{"compound": "GaN (space group P63mc) with 1.39% Be occupancy of the Ga sites (6.1×10²⁰ Be atoms per cm³)", "system": "periodic array of neutral dopants, at the undoped r2SCAN lattice", "method": "r2SCAN", "remark": "the same calculation in HSE06 missed its lab check", "SOC correction to m*_opt for the undoped host with rigid bands filled to the same hole density [%]": 0.0}
{"compound": "hexagonal SiC (4H, P6₃mc) containing 3.8×10²⁰ As atoms/cm³ in place of 0.781% of the C atoms", "system": "periodic array of neutral dopants, site beside 4 Si (hexagonal), at the undoped r2SCAN lattice, site symmetry 3m", "method": "r2SCAN", "remark": "the same calculation in HSE06 missed its lab check; another form is close in energy, and other methods may prefer it", "relative SOC correction to m_opt for the undoped host with rigid bands at the same electron concentration n [%]": 0.0}
{"compound": "F-43m InP host with carbon incorporated at 3.12% of the phosphorus lattice positions (6.1×10²⁰ cm⁻³)", "system": "periodic array of neutral dopants, at the undoped r2SCAN+rVV10 lattice", "method": "r2SCAN", "remark": "the same calculation in HSE06 missed its lab check", "SOC correction to m*_opt for the undoped host with rigid bands filled to the same hole density [%]": 7}
{"compound": "hexagonal 2H-WSe₂ (P63/mmc) with W sites 3.12% occupied by Ta (5.0×10²⁰ dopants/cm³)", "system": "bulk layered crystal, periodic array of neutral dopants, at the undoped r2SCAN+rVV10 lattice", "method": "r²SCAN on r²SCAN+rVV10 geometries", "remark": "the same calculation in HSE06 missed its lab check", "SOC correction to m*_opt for the undoped host with rigid bands filled to the same hole density [%]": -17}
{"compound": "hexagonal SiC (4H, P6₃mc) containing 3.8×10²⁰ N atoms/cm³ in place of 0.781% of the C atoms", "system": "periodic array of neutral dopants, site beside 4 Si (hexagonal), at the undoped r2SCAN lattice, site symmetry 3m", "method": "r2SCAN", "remark": "the same calculation in HSE06 missed its lab check; another form is close in energy, and other methods may prefer it", "relative SOC correction to m_opt for the undoped host with rigid bands at the same electron concentration n [%]": 0.0}
{"compound": "SiGe (F-43m) with Sb on 3.12% of the Si sites (7.3×10²⁰ cm⁻³)", "system": "ordered alloy, periodic array of neutral dopants, at the undoped r2SCAN lattice", "method": "r2SCAN", "remark": "the same calculation in HSE06 missed its lab check", "relative SOC correction to m_opt for the undoped host with rigid bands at the same electron concentration n [%]": 0.0}
{"compound": "4H polytype of SiC (P6₃mc) with phosphorus substituted for 6.25% of its silicon atoms (3.0×10²¹ dopants per cm³)", "system": "periodic array of neutral dopants, site beside 4 C (quasi-cubic), at the undoped r2SCAN lattice, site symmetry 3m", "method": "r2SCAN", "remark": "the same calculation in HSE06 missed its lab check; another form is close in energy, and other methods may prefer it", "relative SOC correction to m_opt for the undoped host with rigid bands at the same electron concentration n [%]": 0.0}
{"compound": "P-4m2 phase of Si₃Ge with antimony substituted for 6.25% of its germanium atoms (7.5×10²⁰ dopants per cm³)", "system": "ordered alloy, periodic array of neutral dopants, at the undoped r2SCAN lattice", "method": "r2SCAN", "remark": "the same calculation in HSE06 missed its lab check", "relative SOC correction to m_opt for the undoped host with rigid bands at the same electron concentration n [%]": 0.0}
{"compound": "Ge:As (Fd-3m, [As] = 3.4×10²⁰ cm⁻³, 0.781% of Ge sites)", "system": "periodic array of neutral dopants, at the undoped r2SCAN lattice, conduction band edge taken at L", "method": "r2SCAN", "remark": "the same calculation in HSE06 missed its lab check", "relative SOC correction to m_opt for the undoped host with rigid bands at the same electron concentration n [%]": 0.0}
{"compound": "F-43m SiGe host with gallium incorporated at 3.7% of the silicon lattice positions (8.7×10²⁰ cm⁻³)", "system": "ordered alloy, periodic array of neutral dopants, at the undoped r2SCAN lattice", "method": "r2SCAN", "remark": "the same calculation in HSE06 missed its lab check", "SOC correction to m*_opt for the undoped host with rigid bands filled to the same hole density [%]": 8}
{"compound": "SnO₂ (space group P42/mnm) with 3.12% of the Sn atoms replaced by Ta (8.6×10²⁰ cm⁻³)", "system": "periodic array of neutral dopants, at the undoped r2SCAN lattice", "method": "r2SCAN", "remark": "the same calculation in HSE06 missed its lab check", "relative SOC correction to m_opt for the undoped host with rigid bands at the same electron concentration n [%]": 0.0}
{"compound": "Si3Ge (P-4m2) with B on 2.08% of the Ge sites (2.5×10²⁰ cm⁻³)", "system": "ordered alloy, periodic array of neutral dopants, at the undoped r2SCAN lattice", "method": "r2SCAN", "remark": "the same calculation in HSE06 missed its lab check", "SOC correction to m*_opt for the undoped host with rigid bands filled to the same hole density [%]": 11}
{"compound": "4H polytype of SiC (P6₃mc) with antimony substituted for 6.25% of its silicon atoms (3.0×10²¹ dopants per cm³)", "system": "periodic array of neutral dopants, site beside 4 C (quasi-cubic), at the undoped r2SCAN lattice, site symmetry 3m", "method": "r2SCAN", "remark": "the same calculation in HSE06 missed its lab check; another form is close in energy, and other methods may prefer it", "relative SOC correction to m_opt for the undoped host with rigid bands at the same electron concentration n [%]": 0.0}
{"compound": "hexagonal 2H-WSe₂ (P63/mmc) with Se sites 2.08% occupied by As (6.7×10²⁰ dopants/cm³)", "system": "bulk layered crystal, periodic array of neutral dopants, at the undoped r2SCAN+rVV10 lattice", "method": "r²SCAN on r²SCAN+rVV10 geometries", "remark": "the same calculation in HSE06 missed its lab check", "SOC correction to m*_opt for the undoped host with rigid bands filled to the same hole density [%]": -11}
{"compound": "F-43m InP host with tellurium incorporated at 3.12% of the phosphorus lattice positions (6.1×10²⁰ cm⁻³)", "system": "periodic array of neutral dopants, at the undoped r2SCAN+rVV10 lattice", "method": "r2SCAN", "remark": "the same calculation in HSE06 missed its lab check", "relative SOC correction to m_opt for the undoped host with rigid bands at the same electron concentration n [%]": 1}
{"compound": "Ge:P (Fd-3m, [P] = 3.4×10²⁰ cm⁻³, 0.781% of Ge sites)", "system": "periodic array of neutral dopants, at the undoped r2SCAN lattice, conduction band edge taken at L", "method": "r2SCAN", "remark": "the same calculation in HSE06 missed its lab check", "relative SOC correction to m_opt for the undoped host with rigid bands at the same electron concentration n [%]": 0.0}
{"compound": "Ge:Bi (Fd-3m, [Bi] = 2.0×10²⁰ cm⁻³, 0.463% of Ge sites)", "system": "periodic array of neutral dopants, at the undoped r2SCAN lattice, conduction band edge taken at L", "method": "r2SCAN", "remark": "the same calculation in HSE06 missed its lab check", "relative SOC correction to m_opt for the undoped host with rigid bands at the same electron concentration n [%]": 0.0}
{"compound": "2H-MoS₂:Ta (P63/mmc, 12.5% Mo-site substitution, [Ta] = 2.3×10²¹ cm⁻³)", "system": "bulk layered crystal, periodic array of neutral dopants, at the undoped r2SCAN+rVV10 lattice", "method": "r²SCAN on r²SCAN+rVV10 geometries", "remark": "the same calculation in HSE06 missed its lab check", "SOC correction to m*_opt for the undoped host with rigid bands filled to the same hole density [%]": 0.0}
{"compound": "Si-substituted beta-Ga₂O₃ (C2/m, Ga-site fraction 1.67%, dopant concentration 6.3×10²⁰ cm⁻³)", "system": "periodic array of neutral dopants, site beside 4 O, at the undoped r2SCAN lattice", "method": "r2SCAN", "remark": "the same calculation in HSE06 missed its lab check", "relative SOC correction to m_opt for the undoped host with rigid bands at the same electron concentration n [%]": 0.0}
{"compound": "F-43m SiGe host with gallium incorporated at 1.56% of the silicon lattice positions (3.7×10²⁰ cm⁻³)", "system": "ordered alloy, periodic array of neutral dopants, at the undoped r2SCAN lattice", "method": "r2SCAN", "remark": "the same calculation in HSE06 missed its lab check", "SOC correction to m*_opt for the undoped host with rigid bands filled to the same hole density [%]": 14}
{"compound": "heavily boron-doped ZnO (P63mc, 6.25% of the zinc replaced, 2.6×10²¹ dopant atoms/cm³)", "system": "periodic array of neutral dopants, at the undoped r2SCAN lattice", "method": "r2SCAN", "remark": "the same calculation in HSE06 missed its lab check", "relative SOC correction to m_opt for the undoped host with rigid bands at the same electron concentration n [%]": 0.0}
{"compound": "SnO₂ (P42/mnm) with a substitutional antimony concentration of 1.1×10²¹ cm⁻³ (4.17% of the tin positions)", "system": "periodic array of neutral dopants, at the undoped r2SCAN lattice", "method": "r2SCAN", "remark": "the same calculation in HSE06 missed its lab check", "relative SOC correction to m_opt for the undoped host with rigid bands at the same electron concentration n [%]": 0.0}
{"compound": "Si:Bi (Fd-3m, [Bi] = 3.9×10²⁰ cm⁻³, 0.781% of Si sites)", "system": "periodic array of neutral dopants, at the undoped r2SCAN lattice", "method": "r2SCAN", "remark": "the same calculation in HSE06 missed its lab check", "relative SOC correction to m_opt for the undoped host with rigid bands at the same electron concentration n [%]": 0.0}
{"compound": "Si (Fd-3m) with Te on 1.85% of the Si sites (9.2×10²⁰ cm⁻³)", "system": "periodic array of neutral dopants, at the undoped r2SCAN lattice", "method": "r2SCAN", "remark": "the same calculation in HSE06 missed its lab check", "relative SOC correction to m_opt for the undoped host with rigid bands at the same electron concentration n [%]": 0.0}